According to r²SCAN+rVV10, initially clean Al(110) after adsorption of 17.8 Cl atoms per nm² (cell area 0.90 nm²) (remark: a rebuilt layer, which a real surface needn't reach; from a provisional projection) has a ⟨ICOHP⟩ of intact Al–Al back bonds, before modification, surface Al sites taking up 1 added Cl of -1.90 eV and a final-state average ICOHP of the unbroken back bonds to Al of surface Al atoms having 1 added Cl neighbours of -2.06 eV.